At the PET-OMat-S (machine-learned potential) level, ordered Ta₀.₅Nb₀.₅C (space group Pmma) shows a shear modulus (Hill average) of 61.73 GPa, a Young's modulus (Hill average) of 169.8 GPa, a Poisson's ratio (Hill average) of 0.376, a longitudinal speed of sound in a polycrystal of 5.776 km/s, a transverse speed of sound in a polycrystal of 2.578 km/s and an elastic Debye temperature of 365.4 K.

According to PET-OMAD-S (machine-learned potential), Mo₂WN₃ (space group Cmc2₁) has a shear modulus (Hill average) of 205.4 GPa, a Young's modulus (Hill average) of 516.3 GPa, a Poisson's ratio (Hill average) of 0.257, a longitudinal speed of sound in a polycrystal of 7.309 km/s, a transverse speed of sound in a polycrystal of 4.182 km/s and an elastic Debye temperature of 645.5 K.

According to SevenNet-l3i5 (machine-learned potential), PbZrBa₂O₆ (space group P4/mmm) has a shear modulus (Hill average) of 71.80 GPa, a Young's modulus (Hill average) of 182.5 GPa, an elastic constant C11 of 229.9 GPa, an elastic constant C12 of 95.12 GPa, an elastic constant C13 of 75.98 GPa and an elastic constant C33 of 240.6 GPa.

According to MACE-MPA-0 (machine-learned potential), PdCoNi6 (space group P4/mmm) has a shear modulus (Hill average) of 95.12 GPa, a Young's modulus (Hill average) of 247.4 GPa, an elastic constant C11 of 289.4 GPa, an elastic constant C12 of 164.3 GPa, an elastic constant C13 of 166.9 GPa and an elastic constant C33 of 287.4 GPa.

At the LDA level, anduoite (RuAs₂) shows a shear modulus (Hill average) of 118.4 GPa, a Young's modulus (Hill average) of 289.6 GPa, a Poisson's ratio (Hill average) of 0.223, a longitudinal speed of sound in a polycrystal of 6.303 km/s and a transverse speed of sound in a polycrystal of 3.764 km/s.

According to PBE, GaInCu₂O₄ (space group P3̄m1) has a shear modulus (Hill average) of 41.63 GPa, a Young's modulus (Hill average) of 112.9 GPa, an elastic constant C11 of 171.6 GPa, an elastic constant C12 of 78.19 GPa and an elastic constant C13 of 94.98 GPa.

At the MEAM (force field) level, CoFeMn₂ (space group Pmmm) (remark: doubtful: it relaxed to a cell whose proportions differ from the given one's by over 8%) shows a shear modulus (Hill average) of 46.07 GPa and a Young's modulus (Hill average) of 126.9 GPa.

According to r2SCAN, cubic perovskite SnCsF₃ has a shear modulus (Hill average) of 17.81 GPa, a Young's modulus (Hill average) of 47.55 GPa, an elastic constant C11 of 88.43 GPa, an elastic constant C12 of 27.88 GPa and an elastic constant C44 of 12.30 GPa.

At the PET-OMAD-S (machine-learned potential) level, Al₄In₃As₃Sb₄ (space group R3m) shows a shear modulus (Hill average) of 25.02 GPa, a Young's modulus (Hill average) of 64.52 GPa, an elastic constant C11 of 88.80 GPa, an elastic constant C12 of 33.18 GPa, an elastic constant C13 of 29.24 GPa and an elastic constant C33 of 99.22 GPa.

According to SevenNet-l3i5 (machine-learned potential), ZnLa₂SiO₆ (space group P4/mmm) has a shear modulus (Hill average) of 77.25 GPa, a Young's modulus (Hill average) of 203.0 GPa, an elastic constant C11 of 279.4 GPa, an elastic constant C12 of 145.3 GPa, an elastic constant C13 of 118.2 GPa and an elastic constant C33 of 316.5 GPa.

At the rev-vdW-DF2 level, B₂NP (space group P6̄m2) shows a shear modulus (Hill average) of 42.78 GPa, a Young's modulus (Hill average) of 110.7 GPa, an elastic constant C11 of 433.5 GPa, an elastic constant C12 of 227.7 GPa, an elastic constant C13 of 0.10 GPa and an elastic constant C33 of 31.45 GPa.

At the PBEsol level, Ag₃Ca₃PSb₂ (space group P6̄) (fixed Ca₃Ag₃PAs₂ cell) (remark: doubtful) shows a shear modulus (Hill average) of 48.76 GPa, a Young's modulus (Hill average) of 126.1 GPa, an elastic constant C11 of 154.4 GPa, an elastic constant C12 of 60.87 GPa, an elastic constant C13 of 81.96 GPa and an elastic constant C33 of 158.8 GPa.

At the MACE-MPA-0 (machine-learned potential) level, ZrTiCr2N4 (space group P2/m) shows a shear modulus (Hill average) of 93.78 GPa, a Young's modulus (Hill average) of 246.7 GPa, a Poisson's ratio (Hill average) of 0.315, a longitudinal speed of sound in a polycrystal of 7.364 km/s, a transverse speed of sound in a polycrystal of 3.826 km/s and an elastic Debye temperature of 597.9 K.

At the PBE level, GaBP₂ (space group P4̄m2) (fixed InBP₂ cell) shows a shear modulus (Hill average) of 65.17 GPa, a Young's modulus (Hill average) of 142.9 GPa, an elastic constant C11 of 160.6 GPa, an elastic constant C12 of 4.60 GPa and an elastic constant C13 of 11.88 GPa.

At the MACE-MPA-0 (machine-learned potential) level, GaIn₂BiO₆ (space group R3) shows a shear modulus (Hill average) of 50.70 GPa, a Young's modulus (Hill average) of 136.0 GPa, an elastic constant C11 of 237.5 GPa, an elastic constant C12 of 127.8 GPa, an elastic constant C13 of 100.2 GPa and an elastic constant C33 of 176.4 GPa.

According to MACE-MPA-0 (machine-learned potential), CoCuSn (space group P63/mmc) has a shear modulus (Hill average) of 36.93 GPa, a Young's modulus (Hill average) of 100.7 GPa, an elastic constant C11 of 185.0 GPa, an elastic constant C12 of 130.5 GPa, an elastic constant C13 of 57.32 GPa and an elastic constant C33 of 251.9 GPa.